First-principles data

| Crystal | Space group | Case | Theory | Remark | Result | observed |
|---|---|---|---|---|---|---|
| niobium titanium carbide (NbTiC) | No. 59 | - | PBEsol | without LO-TO splitting | top zone-centre optical mode 675 cm⁻¹ | - |
| CsOsF6 | R-3 | -3% uniaxial strain along [1-100] | r²SCAN0 | - | calculated band gap Eg 5.02 eV | - |
| Fe₅SiAs | No. 123 | - | PBEsol | - | average DOS within approximately ±0.2 eV of the Fermi level 1.110 states/eV per atom; electron spin polarization in an energy window around EF -68.07 %; shear modulus (VRH average) 44.91 GPa; E_Hill 125.1 GPa; elastic modulus C11 299.4 GPa; elastic modulus C12 114.8 GPa | - |
| Ga5N2P2As | Imm2 | - | PBEsol | - | lowest Γ-point phonon frequency excluding acoustic modes (imaginary reported as negative) 66.52 cm⁻¹ | - |
| KAlO3 | P4mm | - | SevenNet-0 (machine-learned potential) | doubtful: the cell is unstable against strain in DFT | elastic modulus C44 14.80 GPa; νH 0.385; polycrystalline longitudinal sound velocity 5.382 km/s; aggregate shear-wave velocity VS 2.324 km/s; elastic-constant Debye temperature TD 319.4 K | - |
| SrPbS2 | P4/mmm | - | MS1 | - | average volume per atom 27.3 Å^3/atom | - |
| LuSb₂O₄Cl | No. 123 | - | r2SCAN | - | enthalpy of formation -2.24 eV atom⁻¹ | - |
| strontium bismuth sulfide (SrBi₂S₆) | No. 162 | - | PBEsol | - | average DOS within approximately ±0.2 eV of the Fermi level 0.449 states/eV per atom | - |
| BeZn₄SeTe₄ | No. 44 | ε_biax = +1.5% in the (001) plane, all other strains zero | PBEsol | without LO-TO splitting | top zone-centre optical mode 432 cm⁻¹ | - |
| Cu3Pt | Pmm2 | - | HSE06 | - | calculated band gap Eg 0.00 eV | Cu3Pt (disordered fcc (A1), Fm-3m): band gap 0 eV (metallic, no gap) |
| Al₅C₃N | No. 186 | -1% [112̄0] uniaxial strain | r2SCAN | - | lowest Γ-point phonon frequency excluding acoustic modes (imaginary reported as negative) 84.51 cm⁻¹; average high-frequency dielectric constant 6.458; directionally averaged long-wavelength refractive index 2.541 | - |
| Sr-Mg compound SrMg₅ | No. 191 | - | HISS | - | elastic modulus C33 68.00 GPa; elastic modulus C44 24.60 GPa; νH 0.246; polycrystalline longitudinal sound velocity 5.146 km/s; aggregate shear-wave velocity VS 2.988 km/s; elastic-constant Debye temperature TD 324.1 K | - |
| Mn-Fe compound MnFe₂ | No. 63 | - | MEAM (force field) | - | bulk elastic modulus 150 GPa | - |
| Y2GaSi | Pm | - | LDA | - | average DOS within approximately ±0.4 eV of the Fermi level 0.659 states/eV per atom | - |
| gadolinium nickel arsenide (GdNiAs) | No. 194 | - | PBEsol | without LO-TO splitting | top zone-centre optical mode 271 cm⁻¹ | - |
| InGaAl₄N₃P₃ | No. 8 | -3% [100] uniaxial strain | PBEsol | - | total energy per atom referenced to zero strain 6.850 meV per atom; axial stress under uniaxial loading (tensile positive) -4.562 GPa | - |